- InSn intermetallic (space group No. 123), under uniaxial strain of +1% in the [100] direction: r²SCAN+SOC (remark: doubtful: the k-mesh, or the interpolation on it, may be too coarse) strain energy per atom 0.663 meV/atom, uniaxial stress σ (positive in tension) 0.715 GPa